First-principles data

WOCl4 adsorbed on Ir(111)-(2×2)-O with 0.25 ML O in fcc hollows, adsorbed as the whole molecule, 0.98 per square nanometre / r2SCAN+rVV10 (remark: partly dissociated, with a bond stretched by over 18%; at best metastable, as a reacted form is lower in r2SCAN+rVV10; a bond of the surface opens) / shortest bond from adsorbate Cl to surface Ir: 2.34 Å / shortest bond from adsorbate W to surface O: 1.80 Å / largest change in tungsten-chlorine bond length on adsorption: 0.537 Å / largest change in tungsten-oxygen bond length on adsorption: 0.014 Å